First-principles data

Compound	Symmetry	Theory	Highest Γ-point phonon frequency without LO–TO splitting [cm^-1]	Minimum optical vibrational frequency [cm^-1]	in-phase vibration frequency of H and its periodic replicas [cm^-1]
NiTaHf$_{2}$H$_{4}$	P4/mmm	r2SCAN meta-GGA	1387	69	1214